DFT results

formula  case  functional  remark  result
grain-boundary Co in fcc Cu (Σ13 symmetric tilt, plane (431), axis [-111])  substitutional at Cu site, 1.02 solute atoms/nm²  LDA + Landauer transport  the same calculation in r2SCAN missed its lab check on pure metals' clean boundaries; the functionals differ widely on the added resistance; what a magnetic solute adds depends strongly on the functional; may not be converged  solute-induced increase in specific grain boundary resistance 0.108 fΩ m²; specific resistance (resistance × area) 0.245 fΩ m²; R̄ 22.1 %; ballistic Landauer conductance per unit area 0.9028 ×10¹⁵ S/m²
C atom in an interstitial site of the asymmetric 86° (8 -9 1 5)/(4 -3 -1 -15) GB in hcp Ru  site at rank 2 of 84 in descending stability according to a machine-learned interatomic potential, solute atoms per area 0.97 nm⁻²  r2SCAN + Landauer transport  this method missed its lab check on pure metals' clean boundaries  solute-induced increase in specific grain boundary resistance -0.002 fΩ m²; specific resistance (resistance × area) 0.812 fΩ m²; mean electron reflection probability for incidence from the (8 -9 1 5) grain 54.2 %; mean electron reflection probability for incidence from the (4 -3 -1 -15) grain 60.1 %; ballistic Landauer conductance per unit area 0.7033 ×10¹⁵ S/m²
P at the Σ5 (001) twist grain boundary in bcc Mo  substituting for Mo, 2.01 solute atoms per nm²  r2SCAN + Landauer transport  this method missed its lab check on pure metals' clean boundaries; the solute changed the boundary's structure; may not be converged  solute-induced increase in specific grain boundary resistance -0.020 fΩ m²; specific resistance (resistance × area) 1.09 fΩ m²; R̄ 57.4 %; ballistic Landauer conductance per unit area 0.5253 ×10¹⁵ S/m²
Al-site P in the Σ5 (310)/[001] symmetric tilt GB of NiAl with the CsCl structure  1.29 at/nm² of solute  LAK + Landauer transport  the same calculation in r2SCAN missed its lab check on pure metals' clean boundaries; may not be converged  solute-induced increase in specific grain boundary resistance 0.144 fΩ m²; specific resistance (resistance × area) 0.739 fΩ m²; R̄ 42.4 %; ballistic Landauer conductance per unit area 0.5741 ×10¹⁵ S/m²
Si_Al at the Σ7 (321)[-111] STGB in CsCl-type RuAl  3.0 at/nm² of solute  LAK + Landauer transport  the same calculation in r2SCAN missed its lab check on pure metals' clean boundaries; may not be converged  solute-induced increase in specific grain boundary resistance -0.070 fΩ m²; specific resistance (resistance × area) 1.11 fΩ m²; R̄ 60.2 %; ballistic Landauer conductance per unit area 0.5434 ×10¹⁵ S/m²
H at the Σ5 (310)[001] symmetric tilt grain boundary in fcc Rh  interstitial, 4.38 solute atoms per nm²  r2SCAN + Landauer transport  this method missed its lab check on pure metals' clean boundaries; may not be converged  solute-induced increase in specific grain boundary resistance 0.012 fΩ m²; specific resistance (resistance × area) 0.537 fΩ m²; R̄ 56.0 %; ballistic Landauer conductance per unit area 1.042 ×10¹⁵ S/m²